Crystal & System & Theory & Remark & Result \\
\hline
a 4-atom Co cluster on Si(111), with one CH3 on each top Si atom & lowest form found, unreacted with the surface & HSE06+D3(BJ)//r2SCAN+rVV10 & the same calculation in r2SCAN+rVV10 missed its lab check; may include a change of the surface itself; an atom lies within the surface; rests on an intact structure that is metastable against reacting with the surface; the program warned about an electronic state & binding energy per atom against free atoms (positive if bound) 1.83 eV; energy to split into adsorbed clusters of 2 and 2 atoms -1.91 eV \\
adsorbed manganese cluster of 3 atoms on clean monoclinic HfO$_2$($\bar{1}$11) & minimum-energy configuration found, non-reacted with the surface & rev-vdW-DF2 & the same calculation in r2SCAN+rVV10 missed its lab check & binding energy per atom against free atoms (positive if bound) 1.77 eV \\
adsorbed Rh6 cluster on an α-cristobalite SiO$_2$(101) slab with areal densities of 2.4 nm⁻² for OSi(CH3)3 and 2.4 nm⁻² for OH & minimum-energy configuration found, non-reacted with the surface & HSE06+D3(BJ)//r2SCAN+rVV10 & the same calculation in r2SCAN+rVV10 missed its lab check; may include a change of the surface itself; an atom lies within the surface & binding energy per atom against free atoms (positive if bound) 2.69 eV \\
adsorbed Pt cluster of size n = 4 on W(110) & minimum-energy configuration found, non-reacted with the surface & PBEsol & the same calculation in r2SCAN+rVV10 missed its lab check; the program warned about an electronic state & binding energy per atom against free atoms (positive if bound) 7.26 eV \\
Sn_6/ML-WSe$_2$ (ML = monolayer) & minimum-energy configuration found, non-reacted with the surface & rev-vdW-DF2 & the same calculation in r2SCAN+rVV10 missed its lab check; the program warned about an electronic state & binding energy per atom against free atoms (positive if bound) 2.77 eV \\
Pt_2/ML-MoS$_2$ (ML = monolayer) & minimum-energy configuration found, non-reacted with the surface & PBEsol & the same calculation in r2SCAN+rVV10 missed its lab check; the program warned about an electronic state & binding energy per atom against free atoms (positive if bound) 3.77 eV \\
a 2-atom Pt cluster on bare GaAs(110) & lowest form found, including any reaction with the surface & PBEsol & the same calculation in r2SCAN+rVV10 missed its lab check; an atom lies within the surface; it reacts with the surface, and a lower structure may well be missing; the program warned about an electronic state & binding energy per atom against free atoms (positive if bound) 5.67 eV \\